formula; system; method; remark; mean absolute C_Q(¹⁷O) (all sites) [MHz]; magnitude of the ¹⁷O quadrupole coupling constant C_Q averaged over the 42 atoms with 3 metal nearest neighbors [MHz]; magnitude of the ¹⁷O quadrupole coupling constant C_Q averaged over the 54 atoms with 4 metal nearest neighbors [MHz]
amorphous InGaZnO4; 96 O atoms, quenched structure 7, no defects; LAK on r2SCAN geometries; "such values missed their lab check; a learned potential made the glass"; 3.30; 4.31; 2.52